Crystal, Case, Method, Remark, Result
the reaction SiH3N(C(CH3)(NCH3))(CH3)* → Me-amd* + SiH3* on Ru(10-11), "Me-amd: N,N'-dimethylacetamidinate", rev-vdW-DF2, "this method missed its lab check; it probably has a faster way to split; only an estimate, as no saddle converged; a reactant or product has no intact minimum", transition-state energy referenced to the vapour-phase reactant -0.55 eV
reaction Mo((CH3)3CN)2(N(CH3)2)2* → Mo((CH3)3CN)2(N(CH3)2)* + N(CH3)2* on Mo(110) precovered with 3.4 C2H5 per nm², 1.75 nm² cell, optB88-vdW//rev-vdW-DF2, "the same calculation in rev-vdW-DF2 missed its lab check on clean surfaces' barriers; the barrier may be too high, as the path starts above the reactants' lowest state", "transition-state energy referenced to the vapour-phase reactant -2.07 eV; TS energy shift, covered minus clean surface, gas-referenced 1.94 eV"